Calculated properties

## Hf2Ni3CuAl2 [P3m1], at 9 GPa
SevenNet-0 (machine-learned potential) results
volume: 14 Å³ per atom